First-principles data

At the r2SCAN+rVV10 level, a 3-atom Mg cluster on monolayer WSe2 (unreacted with the surface) (remark: this method missed its lab check; the program warned about an electronic state; the heaped form may be barely stable, or a saddle) shows an energy of the heaped or upright form less the flat-lying form of 0.96 eV.
According to PBEsol, Al4 cluster on W(110) (adsorbed without reacting with the surface) (remark: the same calculation in r2SCAN+rVV10 missed its lab check) has an energy of the heaped or upright form less the flat-lying form of 1.56 eV.
According to r2SCAN+rVV10, Rh_4/RuAl(110) (clean surface) (adsorbed without reacting with the surface) (remark: this method missed its lab check; a larger cell may hold a lower, longer shape; the slab's magnetism may be an artefact) has an energy of the heaped or upright form less the flat-lying form of 1.60 eV.
According to r2SCAN+rVV10, Ru5 cluster on Ir(111) (adsorbed without reacting with the surface) (remark: this method missed its lab check) has an energy of the heaped or upright form less the flat-lying form of 0.74 eV.
At the rev-vdW-DF2 level, a 4-atom Fe cluster on bare monoclinic HfO2(-111) (unreacted with the surface) (remark: the same calculation in r2SCAN+rVV10 missed its lab check) shows an energy of the heaped or upright form less the flat-lying form of -0.05 eV.
According to RPBE, Ir6 cluster on Ag(111) (adsorbed without reacting with the surface) (remark: the same calculation in r2SCAN+rVV10 missed its lab check) has an energy of the heaped or upright form less the flat-lying form of 0.32 eV.
At the PBEsol level, Ru5 cluster on Ta(110) (adsorbed without reacting with the surface) (remark: the same calculation in r2SCAN+rVV10 missed its lab check) shows an energy of the heaped or upright form less the flat-lying form of 2.86 eV.
According to RPBE, Ir6 cluster on Cu(111) (adsorbed without reacting with the surface) (remark: the same calculation in r2SCAN+rVV10 missed its lab check; a larger cell may hold a lower, longer shape) has an energy of the heaped or upright form less the flat-lying form of 1.26 eV.